Computed values

| Crystal | System | Method | Remark | F 1s core-level binding energy (CLBE, from the surface's pre-adsorption vacuum level, aligned to one measured peak) [eV] |
|---|---|---|---|---|
| monoclinic HfO2(-111) fluorinated to 18.3 F atoms/nm² | surface F atom (bonded to Hf, and to Al of the adsorbate; 0.1 Å above the adsorbate-free surface's top heavy atom; one of 2 alike) beside reacted AlHMe2 (split into CH3Al (on F) and CH4 (with no bond to the surface)), θ = 0.76 nm⁻² | PBEsol ΔSCF on r2SCAN+rVV10 geometries | its lab check passed, but had no case like this; the surface is metastable, as it has a lower form; other products may be lower | 693.67 |